Calculated properties

formula; case; theory; remark; infrared intensity per cell, sum of the two in-plane polarizations [km/mol]
amorphous SiO2 with 4.1 OH per nm²; "band of the Si-O stretch of OH bonded to Si (mixed with the Si-O stretch of O bonded to Hf and Si; one mode per cell) at the reacting site before the step (O)2Hf(NEtMe)2* + H2O → (O)2Hf(NEtMe)(OH)* + HNEtMe (earlier: Hf(NEtMe)4 binds at O-H and loses NEtMe as HNEtMe, then the grafted group loses NEtMe as HNEtMe to another O-H), 1.5 nm² cell"; DFT (PBEsol); "not checked against measurements; one small patch, and a learned potential made the glass; rough, from few k-points"; 240